Simulation summary

Compound	Space group	Method	a-axis lattice constant [Å]	b-axis lattice constant [Å]	Lattice parameter c [Å]
Sr2VGaO5	Ima2	PBE+U	15.49	5.813	5.598